Task: estimate the DFT-PBE result for Mn5Co3Pt2 (P4/mmm, #123).
Answer: magnetic moment 2.02 μB per atom

Task: estimate the PBE+U result for cubic rubidium manganese trifluoride (ε_biax = -4.5% in the (001) plane).
Answer: magnetic moment 0.00 μB per atom

Q: What does DFT-PBE give for Ru2IrCo (P3m1, #156) (ε_biax = +2% in the (0001) plane)?
A: The magnetic moment is 0.41 μB per atom.

Task: estimate the DFT-PBE result for RuCoRh (P3m1, #156).
Answer: magnetic moment 0.52 μB per atom

Task: estimate the WC result for RuCo3Si4 (R3) (remark: doubtful: the smearing may have much effect on the result).
Answer: magnetic moment 0.02 μB per atom

Q: What does DFT-PBEsol give for MnWO4 (Cmmm) (spins alternating (110) planes)?
A: The magnetic moment is 0.00 μB per atom.

Task: estimate the DFT-r2SCAN result for Li2Fe3BiO8 (R-3m, #166).
Answer: magnetic moment 0.00 μB per atom

Task: estimate the DFT-PBE result for Fe7Co (C2/m, #12).
Answer: magnetic moment 2.30 μB per atom

Q: What does PW91 give for GdNaInHg (P4/nmm, #129)?
A: The magnetic moment is 1.78 μB per atom.

Task: estimate the r2SCAN+rVV10 result for TeCr3O8 (Pm, #6).
Answer: magnetic moment 0.50 μB per atom

Task: estimate the rev-vdW-DF2 result for MgFeSn2H6 (Amm2, #38).
Answer: magnetic moment 0.14 μB per atom

Q: What does DFT-PBE give for manganese germanium nitride (P3m1, #156) (remark: not the ground state; doubtful)?
A: The magnetic moment is 0.60 μB per atom.

Task: estimate the DFT-r2SCAN result for IrCo2Ga3 (P4/mmm, #123).
Answer: magnetic moment 0.21 μB per atom

Task: estimate the DFT (LDA) result for double perovskite Ba2CoMoO6 (ε_biax = +2% in the (001) plane).
Answer: magnetic moment 0.30 μB per atom

Q: What does rev-vdW-DF2 give for MoVS4 (P-6m2, #187) (ε_biax = +1% in the (0001) plane)?
A: The magnetic moment is 0.12 μB per atom.

Task: estimate the DFT-PBEsol result for Co3Pt2Pd3 (P4mm, #99).
Answer: magnetic moment 0.88 μB per atom

Task: estimate the DFT-HSE06 result for ZrVSe4 (Pc, #7) (ε_biax = -3.6% in the (001) plane).
Answer: magnetic moment 0.18 μB per atom

Q: What does revPBE give for Ba2MnCrO6 (P4/mmm, #123)?
A: The magnetic moment is 0.50 μB per atom.

Task: estimate the DFT-HSE06 result for gamma-nickel(II) orthosilicate (FM ordering).
Answer: magnetic moment 0.57 μB per atom

Q: What does DFT-PBE give for Sr2TiRuO6 (P4/mmm, #123) (same cell size and shape as Sr2HfRuO6)?
A: The magnetic moment is 0.20 μB per atom.

Task: estimate the r2SCAN+rVV10 result for CrTiHfN3 (P3m1, #156) (uniaxial strain ε = +2.4% along [0001]).
Answer: magnetic moment 0.00 μB per atom

Task: estimate the DFT-PBE result for TaW2Fe9 (R-3m).
Answer: magnetic moment 0.48 μB per atom

Q: What does HSEsol give for CrHf4NbN6 (P-3m1, #164) (uniaxial strain ε = -1.2% along [0001])?
A: The magnetic moment is 0.17 μB per atom.

Task: estimate the DFT-PBEsol result for C36 Laves phase TaCo2.
Answer: magnetic moment 0.13 μB per atom